Computed values

formula	symmetry	functional	result
CrO2Cl2	P21	HSE06+D3	volume 23 Å³/atom
Ag2S3	R-3m	optPBE-vdW	density of states within about 0.2 eV of the Fermi level 0.527 states/eV per atom